DFT results

According to HSE06, orthorhombic Hf3V3Ag4 (space group Amm2) (remark: doubtful) has a formation energy referenced to the I4/mmm phases of V3Ag2 and Hf3Ag2 of 0.622 meV atom⁻¹.